Calculations on trigonal NiTi (No. 157) (ε_[0001] = -2%, uniaxial) with PET-OMat-S (machine-learned potential) yield an energy relative to the unstrained cell of 1.486 meV/atom and a uniaxial stress, positive in tension of -1.791 GPa.
Calculations on monoclinic Rb2LaBiS4 (No. 10) (1 GPa) with PBEsol yield a bulk modulus of 46 GPa.
Calculations on rhombohedral ZnPb4S4Se (No. 160) with PET-OMAD-S (machine-learned potential) (remark: without LO-TO splitting) yield a top optical phonon of 253 cm-1.
Calculations on trigonal BaRh2S6 (No. 162) with PBEsol yield a volume of 20.3 Å³/atom.
With HSE06, we obtain for tetragonal Sn2ZrPbO6 (No. 99) (2.5 GPa) a lattice constant a of 4.091 Å, a lattice constant c of 8.258 Å, a density of 7.590 g/cm³, a mean distance to the nearest neighbour of 2.116 Å, a shortest distance from Zr to its first shell of neighbours of 1.988 Å and a longest distance from Zr to its first shell of neighbours of 2.180 Å.
Calculations on Sr2TeCl2 (P-3m1) with rev-vdW-DF2 yield a bulk modulus of 36 GPa.
Calculations on trigonal Sr3Ga3Si2SbO14 (No. 150) with HSE06 yield a calculated band gap of 5.47 eV.
Calculations on tetragonal SnTe3 (No. 123) with HSE06 (remark: doubtful) yield a density of states within about 0.2 eV of the Fermi level of 0.388 states/eV per atom and a mean Fermi velocity of 12.62 10⁵ m/s.